DFT results

TASK gives substitutional S on the C sublattice with added H, close to the interface of SiO2 on 4H-SiC(11-20) (2.2 Å on the 4H-SiC side of interface 1) (remark: one site in one model; shallow levels aren't counted) a thermodynamically stable charge state with E_F at the 4H-SiC valence band maximum of 1 e and a defect charge state with the Fermi level at the conduction band edge of 4H-SiC of -1 e.